Simulation summary

- orthorhombic Pb2InNbO6 (PIN) (space group Amm2, orthorhombic): hybrid DFT (HSE06) calculated smallest direct gap 3.974 eV
- hexagonal InNbS4 (space group P-6m2, hexagonal): PBE+D3(BJ) density of states within about 0.2 eV of the Fermi level 0.974 states/eV per atom